Formula  System  Theory  Remark  Quadrupole coupling C_Q of ¹⁷O [MHz]
a-InGaZnO$_4$ (low density, 4.75 g/cc)  O atom (bonded to 1 In, 1 Ga and 1 Zn at 1.84 to 2.05 Å) (the lower in coupling of 2 such), defect-free quenched configuration #5  r2SCAN with semicore states  such values missed their lab check; a learned potential made the glass  4.47